AbA CaC AbA polytype of 3-layer H-MoTe$_{2}$, sites labeled bottom to top, uppercase for anions, carriers induced equally by top and bottom gates, Fermi-Dirac occupations at 300 K, frozen geometry
functional: rev-vdW-DF2
remark: not checked against measurements; rough if the carriers fill a light pocket
Fermi level position with respect to the VBM for 3×10¹³ holes/cm²: 12 meV
Fermi level position with respect to the VBM for 1×10¹³ holes/cm²: 36 meV
Fermi level position with respect to the VBM for 0.3×10¹³ holes/cm²: 66 meV
Fermi level relative to the conduction band minimum at an electron density of 0.3×10¹³ cm⁻²: -77 meV
Fermi level relative to the conduction band minimum at an electron density of 1×10¹³ cm⁻²: -44 meV
Fermi level relative to the conduction band minimum at an electron density of 3×10¹³ cm⁻²: -9 meV

3-layer stack of InSe in AbbA CaaC AbbA stacking, sites labeled bottom to top, uppercase for anions, carriers induced equally by top and bottom gates, Fermi-Dirac occupations at 300 K, frozen geometry
functional: rev-vdW-DF2 with spin-orbit coupling
remark: not checked against measurements; rough if the carriers fill a light pocket
Fermi level position with respect to the VBM for 3×10¹³ holes/cm²: 12 meV
Fermi level position with respect to the VBM for 1×10¹³ holes/cm²: 48 meV
Fermi level position with respect to the VBM for 0.3×10¹³ holes/cm²: 81 meV
Fermi level relative to the conduction band minimum at an electron density of 0.3×10¹³ cm⁻²: 67 meV
Fermi level relative to the conduction band minimum at an electron density of 1×10¹³ cm⁻²: 146 meV
Fermi level relative to the conduction band minimum at an electron density of 3×10¹³ cm⁻²: 407 meV